With MACE-MPA-0 (machine-learned potential), we obtain for trigonal CoCu₂Al₃ (P-3m1, no. 164) an elastic constant C44 of 48.52 GPa, a Poisson's ratio (Hill average) of 0.344, a longitudinal speed of sound in a polycrystal of 6.148 km/s, a transverse speed of sound in a polycrystal of 2.998 km/s and an elastic Debye temperature of 431.9 K.
Calculations on rhombohedral Ta₇Cu₆ (R-3m, no. 166) with ADP (force field) yield an elastic constant C44 of 18.64 GPa, a Poisson's ratio (Hill average) of 0.406, a longitudinal speed of sound in a polycrystal of 4.260 km/s, a transverse speed of sound in a polycrystal of 1.692 km/s and an elastic Debye temperature of 228.2 K.
Calculations on Mn3FePt4 (P4/mmm) with PET-OMat-S (machine-learned potential) (remark: not the ground state) yield an elastic constant C44 of 90.19 GPa, a Poisson's ratio (Hill average) of 0.303, a longitudinal speed of sound in a polycrystal of 4.322 km/s, a transverse speed of sound in a polycrystal of 2.296 km/s and an elastic Debye temperature of 311.9 K.
Calculations on Ti5Mo4Cu (P4/mmm) with EAM (force field) yield an elastic constant C44 of 92.02 GPa and a Poisson's ratio (Hill average) of 0.296.
Calculations on tetragonal Cs₅CoSeO₂ (P4/mmm, no. 123) with PBEsol yield an elastic constant C44 of 5.41 GPa, a largest spin moment on one atom of 1.719 μB, a Poisson's ratio (Hill average) of 0.336, a longitudinal speed of sound in a polycrystal of 2.683 km/s, a transverse speed of sound in a polycrystal of 1.334 km/s and an elastic Debye temperature of 136.3 K.
Calculations on Fe8PtNi (P3m1) with PET-OMat-S (machine-learned potential) yield an elastic constant C44 of 41.39 GPa, a Poisson's ratio (Hill average) of 0.310, a longitudinal speed of sound in a polycrystal of 4.968 km/s, a transverse speed of sound in a polycrystal of 2.607 km/s and an elastic Debye temperature of 383.7 K.
With MACE-MPA-0 (machine-learned potential), we obtain for rhombohedral RuPt₃GeSi₃ (R3, no. 146) an elastic constant C44 of 17.03 GPa, a Poisson's ratio (Hill average) of 0.432, a longitudinal speed of sound in a polycrystal of 4.075 km/s, a transverse speed of sound in a polycrystal of 1.406 km/s and an elastic Debye temperature of 195.7 K.
Calculations on Pd5Ag2Se (I4mm) with PET-OMat-S (machine-learned potential) yield an elastic constant C44 of 27.97 GPa and a Poisson's ratio (Hill average) of 0.399.
With PET-OMat-S (machine-learned potential), we obtain for tetragonal Y₄AlS₃ (I4/mmm, no. 139) an elastic constant C44 of 29.24 GPa, a Poisson's ratio (Hill average) of 0.257, a longitudinal speed of sound in a polycrystal of 5.506 km/s, a transverse speed of sound in a polycrystal of 3.148 km/s and an elastic Debye temperature of 368.0 K.
Calculations on Zn4S2SeTe (P3m1) with MACE-MPA-0 (machine-learned potential) yield an elastic constant C44 of 18.89 GPa, a Poisson's ratio (Hill average) of 0.314, a longitudinal speed of sound in a polycrystal of 4.218 km/s, a transverse speed of sound in a polycrystal of 2.197 km/s and an elastic Debye temperature of 256.0 K.
With SevenNet-l3i5 (machine-learned potential), we obtain for tetragonal CoPd₂PtNi₄ (P4/mmm, no. 123) an elastic constant C44 of 104.7 GPa, a Poisson's ratio (Hill average) of 0.348, a longitudinal speed of sound in a polycrystal of 5.109 km/s, a transverse speed of sound in a polycrystal of 2.469 km/s and an elastic Debye temperature of 353.5 K.
Calculations on tetragonal LaYTi₂O₆ (P4/mmm, no. 123) with MACE-MPA-0 (machine-learned potential) yield an elastic constant C44 of 57.20 GPa, a Poisson's ratio (Hill average) of 0.336, a longitudinal speed of sound in a polycrystal of 7.383 km/s, a transverse speed of sound in a polycrystal of 3.671 km/s and an elastic Debye temperature of 534.1 K.